Simulation summary

r²SCAN run on InAl2P2Bi in Cm, monoclinic finished: compression modulus = 66 GPa
GGA-PBEsol run on La2YCu3O6 in C2/m finished: compression modulus = 115 GPa
SevenNet-0 (machine-learned potential) run on GdY3O4F4 in Cm finished: compression modulus = 122 GPa
GFN1-xTB (tight binding) run on Ti3NbCN3 in P4/mmm finished: compression modulus = 256 GPa
GGA-PBEsol run on LiSiNO in R3m, rhombohedral finished: compression modulus = 124 GPa
PET-OMat-S (machine-learned potential) run on Cs2TlInCl4 in P2/m, monoclinic finished: compression modulus = 15 GPa
MACE-MPA-0 (machine-learned potential) run on LaPtAs in P-6m2 finished: compression modulus = 98 GPa
GGA-PBEsol run on NiZnAl in Pmmm, orthorhombic finished: compression modulus = 119 GPa